First-principles data

Compound & Symmetry & Case & Method & Remark & Energy of substitution [eV] \\
\hline
CaAl2O4 & P21/m & Pb substituting for Ca, 1 in 4 & PBEsol & - & 4.9 \\
Ag3BiTe4 & #12 & phosphorus incorporated on the tellurium sublattice (PTe) (next to 4 Ag and 2 Bi), 1 in every 12 substituted & r2SCAN & - & 1.2 \\
Cu2HgSnSeTe3 & #8 & bromine incorporated on the selenium sublattice (BrSe), 1 in every 4 substituted & LDA & doubtful: it includes the strain energy of another functional's geometry & 0.0 \\
Y4PtAl3 & #25 & iridium incorporated on the platinum sublattice (IrPt), 1 in every 4 substituted & optB88-vdW & doubtful: it includes the strain energy of another functional's geometry & 0.8 \\